DFT results

| Formula | Symmetry | Functional | Number of electrons in occupied 4d states per Cd atom | Band center ε_4d − E_VBM of occupied Cd states [eV] | Number of electrons in occupied 5s states per Te atom | Band center ε_5s − E_VBM of occupied Te states [eV] | Number of electrons in occupied 5p states per Te atom | Band center ε_5p − E_VBM of occupied Te states [eV] |
|---|---|---|---|---|---|---|---|---|
| tetragonal ordered CdTe₀.₅Se₀.₅ | P4̄m2 | r²SCAN+rVV10 | 10 | -8.17 | 1.9 | -10.68 | 5.1 | -1.86 |